revTPSS run on RuZrNbN2 in No. 160 finished: density of states within about 0.2 eV of the Fermi level = 0.545 states/eV per atom
PBEsol run on LuCl3 in No. 176 finished: volume = 23.7 Å³/atom
SOGGA run on stannite Cu2CdSnS4 in I-42m, +1% uniaxial strain along [110] finished: volume = 20.5 Å³/atom
PET-OMat-S (machine-learned potential) run on Ta2NbMo3 in No. 139, I4/mmm-type order, 56% pairs of dissimilar atoms finished: energy of formation = -0.15 eV/atom
AM05 run on Ca4PbBi2O2 in No. 25 finished: energy of formation = -1.59 eV/atom
HSE06 run on RbY2TlSe4 in No. 187, +2% isotropic strain within the (11-20) plane (remark: doubtful) finished: mean electron mass = 0.80 m_e
PBEsol run on AgBiF4 in No. 31 finished: mean electron mass = 0.61 m_e
r²SCAN run on rhombohedral LaFeO3 in No. 167 finished: computed band gap = 0.00 eV
PBEsol run on YSc4GaN6 in No. 10, +4.5% axial strain in the [100] direction finished: computed smallest direct gap = 0.204 eV
Stillinger-Weber (force field) run on HgZn4S2Te3 in No. 8 finished: shear modulus (Hill average) = 26.55 GPa, Young's modulus (Hill average) = 71.09 GPa, Poisson's ratio (Hill average) = 0.339, longitudinal speed of sound in a polycrystal = 4.312 km/s, transverse speed of sound in a polycrystal = 2.129 km/s, elastic Debye temperature = 240.9 K
HSE06 run on TiRu6Si5 in Cmmm, +1% uniaxial strain along [010] finished: density of states within about 0.4 eV of the Fermi level = 0.089 states/eV per atom, energy relative to the unstrained cell = 1.134 meV/atom, uniaxial stress, positive in tension = 2.887 GPa
optB88-vdW run on LuNiPb in No. 186, under 8 GPa finished: density of states within about 0.2 eV of the Fermi level = 0.687 states/eV per atom
LDA run on Ru7RhNi2 in No. 156 finished: density of states within about 0.2 eV of the Fermi level = 1.002 states/eV per atom
LDA run on ordered Hf0.5Zr0.5O2 in No. 6 finished: computed band gap = 3.47 eV
RPA@r2SCAN run on Cu2In in No. 139 finished: energy relative to the P63/mmc structure = -17.61 meV/atom
r2SCAN+D3(BJ) run on Ta2SnS4Se2 in No. 156 finished: lattice constant a = 3.443 Å, lattice constant c = 19.19 Å, density = 6.461 g/cm³, mean distance to the nearest neighbour = 2.554 Å, shortest distance from Se to its first shell of neighbours = 2.663 Å, longest distance from Se to its first shell of neighbours = 2.668 Å